DFT results

| Compound | Space group | System | Functional | Remark | Result | experiment |
|---|---|---|---|---|---|---|
| Zn$_{2}$Cd$_{3}$MgO$_{6}$ | Cm | - | SevenNet-l3i5 (machine-learned potential) | - | ΔH$_{f}$ -1.40 eV/atom | - |
| 15R-zinc sulphide | R3m | - | DFT-PBEsol | - | hole effective mass (harmonic mean over directions) 0.390 m_e | ZnS (phase not stated): hole mass = 0.59 m_e |
| MoWO$_{6}$ | P4/nmm | +3% (001) biaxial strain, out-of-plane dimension fixed | DFT-PBEsol | doubtful: the gap is so narrow that the bands may be crossed or inverted | computed smallest direct gap 0.098 eV | - |
| Pd$_{3}$Pt | R-3m | - | DFT-r2SCAN | - | electronic density of states near the Fermi level (within about 0.2 eV) 1.836 states/eV per atom; ⟨v$_{F}$⟩ 3.131 10⁵ m/s | - |
| CoRuAl2 | P4/mmm | - | DFT-PBE | - | calculated density 7.016 g/cm³; average distance from each atom to its closest neighbor 2.531 angstrom; a-axis length 2.943 angstrom; c-axis length 5.847 angstrom; average distance from the Ru site to its 14 nearest neighbors 2.726 angstrom | - |
| ZrTiPb$_{2}$O$_{6}$ | Amm2 | - | optB86b-vdW | - | hole effective mass (harmonic mean over directions) 0.557 m_e | - |
| SbNbO$_{4}$ | P4/mmm | - | DFT-PBE | doubtful | electronic density of states near the Fermi level (within about 0.2 eV) 0.309 states/eV per atom | - |
| ScBN2 | P-6m2 | - | r2SCAN+rVV10 | - | electronic density of states near the Fermi level (within about 0.2 eV) 0.318 states/eV per atom; ⟨v$_{F}$⟩ 1.914 10⁵ m/s | - |